Compound & Space group & System & Method & Result \\
\hline
RbN$_{2}$ & No. 139 & - & LDA & density of states within about 0.2 eV of the Fermi level 0.567 states/eV per atom; mean Fermi velocity 3.798 10⁵ m/s \\
GaBNP & P3m1 & on the lattice of AlBNP & rev-vdW-DF2 & density of states within about 0.2 eV of the Fermi level 0.155 states/eV per atom; mean Fermi velocity 11.81 10⁵ m/s \\
NbMoSi4 & Cmmm & - & PBEsol & density of states within about 0.2 eV of the Fermi level 0.285 states/eV per atom; shear modulus (Hill average) 159.7 GPa; Young's modulus (Hill average) 378.3 GPa \\
PdPtTe$_{2}$ & No. 164 & at 3 GPa & PBE & density of states within about 0.2 eV of the Fermi level 0.505 states/eV per atom \\
TiW & No. 65 & -1% biaxial strain in the (001) plane & revPBE & density of states within about 0.2 eV of the Fermi level 1.439 states/eV per atom; mean Fermi velocity 3.961 10⁵ m/s; mean in-plane stress, positive in tension -3.090 GPa \\
MoReTe$_{4}$ & No. 8 & - & LDA & density of states within about 0.2 eV of the Fermi level 0.410 states/eV per atom \\
TiMoGeSi$_{3}$ & No. 5 & -2.25% biaxial strain in the (001) plane & RPBE & density of states within about 0.2 eV of the Fermi level 0.411 states/eV per atom; energy relative to the unstrained cell 13.34 meV/atom; mean in-plane stress, positive in tension -6.817 GPa \\
WGeSi & No. 107 & +2.25% biaxial strain in the (100) plane & PBE & density of states within about 0.2 eV of the Fermi level 0.231 states/eV per atom; mean Fermi velocity 4.617 10⁵ m/s \\